* Ca-Cu-Sn compound Ca4Cu5Sn3 (space group Cm), Sn-119 Moessbauer spectrometry: r²SCAN mean isomer shift against CaSnO3 or SnO2 1.83 mm/s
* palladium tin selenide PdSn4Se3 (space group Pm), Sn-119 Moessbauer spectrometry: r2SCAN+rVV10 mean isomer shift against CaSnO3 or SnO2 3.05 mm/s
* Y-Pd-Sn compound YPd6Sn4 (space group P-6m2), Sn-119 Moessbauer spectrometry: r²SCAN mean isomer shift against CaSnO3 or SnO2 1.69 mm/s
* Yb-Cd-Sn compound YbCdSn (space group P-62m), Sn-119 Moessbauer spectrometry: r²SCAN mean isomer shift against CaSnO3 or SnO2 1.85 mm/s
* Y-Ni-Au-Sn compound Y2Ni3AuSn4 (space group P-4m2), Sn-119 Moessbauer spectrometry: r²SCAN mean isomer shift against CaSnO3 or SnO2 1.62 mm/s
* CoPd2Sn6 (space group P21/c), 119Sn Mössbauer spectrum: r²SCAN mean isomer shift against CaSnO3 or SnO2 2.29 mm/s
* La2Ir3PdSn4 (space group P-4m2), 119Sn Mössbauer spectrum: r²SCAN mean isomer shift against CaSnO3 or SnO2 1.57 mm/s
* Ca2Pd4Sn3Ge (space group P-4m2), 119Sn Mössbauer spectrum: r²SCAN mean isomer shift against CaSnO3 or SnO2 1.81 mm/s
* Sn7Cl2F12 (space group P-6), 119Sn Mössbauer spectrum: r²SCAN mean isomer shift against CaSnO3 or SnO2 4.18 mm/s
* La-Au-Sn compound LaAu3Sn2 (space group Immm), Sn-119 Moessbauer spectrometry: r²SCAN mean isomer shift against CaSnO3 or SnO2 1.99 mm/s
* La-Co-Sn compound LaCoSn2 (space group Pnma), Sn-119 Moessbauer spectrometry: r²SCAN mean isomer shift against CaSnO3 or SnO2 1.87 mm/s
* La2MgNi3Sn4 (space group P-4m2), 119Sn Mössbauer spectrum: r²SCAN mean isomer shift against CaSnO3 or SnO2 1.74 mm/s
* Sr-Sn compound SrSn4 (space group Imma), Sn-119 Moessbauer spectrometry: r²SCAN mean isomer shift against CaSnO3 or SnO2 2.55 mm/s
* Mg-Ni-Sn compound MgNi2Sn4 (space group R-3m), Sn-119 Moessbauer spectrometry: r²SCAN mean isomer shift against CaSnO3 or SnO2 1.91 mm/s
* La-Pt-Al-Sn compound La2Pt4AlSn3 (space group P-4m2), Sn-119 Moessbauer spectrometry: r²SCAN mean isomer shift against CaSnO3 or SnO2 1.54 mm/s
* titanium tin oxide Ti3Sn2O10 (space group Cmm2), Sn-119 Moessbauer spectrometry: r²SCAN mean isomer shift against CaSnO3 or SnO2 0.06 mm/s
* In-Sn compound InSn3 (space group P-6m2), Sn-119 Moessbauer spectrometry: r²SCAN mean isomer shift against CaSnO3 or SnO2 2.90 mm/s
* zinc manganese tin oxide ZnMnSn2O6 (space group R3), Sn-119 Moessbauer spectrometry: r²SCAN mean isomer shift against CaSnO3 or SnO2 0.25 mm/s
* Ba-Sr-Sn compound Ba2Sr3Sn4 (space group P21/c), Sn-119 Moessbauer spectrometry: r²SCAN mean isomer shift against CaSnO3 or SnO2 2.00 mm/s
* calcium iron tin oxide Ca3Fe5Sn3O16 (space group Pm), Sn-119 Moessbauer spectrometry: r²SCAN mean isomer shift against CaSnO3 or SnO2 0.26 mm/s
* Y-Pt-Sn compound Y3Pt2Sn3 (space group Cmcm), Sn-119 Moessbauer spectrometry: r²SCAN mean isomer shift against CaSnO3 or SnO2 1.67 mm/s
* Mg4Pd3Sn8 (space group P-4m2), 119Sn Mössbauer spectrum: r²SCAN mean isomer shift against CaSnO3 or SnO2 2.37 mm/s
* Cu4CdZnSn2S8 (space group P-42m), 119Sn Mössbauer spectrum: r²SCAN mean isomer shift against CaSnO3 or SnO2 1.63 mm/s
* Mg-Al-Sn compound Mg5AlSn4 (space group P4/mmm), Sn-119 Moessbauer spectrometry: r²SCAN mean isomer shift against CaSnO3 or SnO2 2.43 mm/s
* Ho-Ni-Sn compound HoNiSn2 (space group Pnma), Sn-119 Moessbauer spectrometry: r²SCAN mean isomer shift against CaSnO3 or SnO2 1.93 mm/s
* Ca5TiSn4(BO3)10 (space group P-1), Sn-119 Moessbauer spectrometry: r²SCAN mean isomer shift against CaSnO3 or SnO2 -0.03 mm/s
* Co-Sn compound Co4Sn5 (space group P21/m), Sn-119 Moessbauer spectrometry: r²SCAN mean isomer shift against CaSnO3 or SnO2 1.83 mm/s
* palladium tin antimonide Pd2Sn4Sb (space group R-3m), Sn-119 Moessbauer spectrometry: r²SCAN mean isomer shift against CaSnO3 or SnO2 2.33 mm/s
* Ca2Rh3PtSn4 (space group P-4m2), 119Sn Mössbauer spectrum: r²SCAN mean isomer shift against CaSnO3 or SnO2 1.67 mm/s
* C8H8O14P2Sn4 (space group P21/c), Sn-119 Moessbauer spectrometry: r2SCAN+rVV10 mean isomer shift against CaSnO3 or SnO2 3.28 mm/s
* Sr-Y-Sn compound SrYSn6 (space group P4/mmm), Sn-119 Moessbauer spectrometry: r²SCAN mean isomer shift against CaSnO3 or SnO2 2.54 mm/s
* La-Ir-Sn compound La3IrSn3 (space group C2/m), Sn-119 Moessbauer spectrometry: r²SCAN mean isomer shift against CaSnO3 or SnO2 1.89 mm/s